- amorphous HfSiO4 network, reaction Hf-O + H2O → Hf-OH + H-O of one molecule with one Hf-O bond, one site chosen for a low-lying transition state, bond length 2.1 Å, 5 O on the attacked Hf, 3 Hf on the leaving O at 97° and 108° to the bond, molecule alongside prior to reaction: r2SCAN+rVV10 (remark: a learned potential made the glass) distance of the departing oxygen atom from the attacked hafnium atom 2.21 Å, internuclear distance r between the attacked hafnium and the oxygen of the attacking molecule 2.18 Å, distance between the attacking molecule's oxygen and the transferring hydrogen 0.97 Å, r(leaving O···transferred H) 2.23 Å